HSE06 on r²SCAN geometries gives an O atom (bonded to 1 Ga and 2 Zn at 1.80 to 1.97 Å) in a-InGaZnO4 (low density, 4.75 g/cc) (defect-free, quenched sample 4) (remark: such values missed their lab check; a learned potential made the glass) a quadrupole coupling C_Q of ¹⁷O of 4.76 MHz.